{"compound": "Ir₃In₂Al", "space_group": "P4/mmm, tetragonal", "method": "HSE", "formation energy [eV/atom]": -0.5}
{"compound": "BaSnWO₆", "space_group": "P312, trigonal", "method": "r²SCAN", "static dielectric constant": 15}